{"formula": "BiScS₂", "sg": "C2/c, no. 15", "xc": "r²SCAN+rVV10", "ρ [g/cc]": 5.41, "energy relative to competing phases [meV atom⁻¹]": 41, "cohesive energy per atom [eV per atom]": 4.65, "electronic density of states at the Fermi level N(E_F) [per eV per atom]": 0.13}